Calculated properties

Q: What does LAK give for ScInAlN$_3$ (#156) (remark: doubtful: it includes the strain energy of another functional's geometry)?
A: The enthalpy of formation is -1.1 eV per atom.

Task: estimate the SevenNet-0 (machine-learned potential) result for Rb3SiTe3 (C2/m).
Answer: Hill shear modulus 5.32 GPa, Young's modulus (Voigt–Reuss–Hill average) 13.59 GPa, isotropic Poisson ratio (VRH) 0.279, longitudinal wave velocity of the polycrystalline aggregate 2.171 km/s, transverse sound velocity v$_t$ of the polycrystalline aggregate 1.203 km/s and Debye temperature from elastic constants 113.8 K

Q: What does r²SCAN give for Ga2Al2B3As7 (R3m) (at 15 GPa)?
A: The cell parameter a is 3.571 Å, the unit-cell edge length c is 63.07 Å, the ρ is 5.366 g/cm3, the mean nearest-neighbour distance is 2.156 Å, the shortest Al–neighbor distance in the first coordination shell is 2.279 Å and the longest Al bond length in the first coordination shell is 2.358 Å.

Task: estimate the PET-OMAD-S (machine-learned potential) result for Ca$_4$NiS$_6$ (#167).
Answer: elastic stiffness constant C$_{44}$ 24.20 GPa, isotropic Poisson ratio (VRH) 0.282, longitudinal wave velocity of the polycrystalline aggregate 5.239 km/s, transverse sound velocity v$_t$ of the polycrystalline aggregate 2.886 km/s and Debye temperature from elastic constants 352.3 K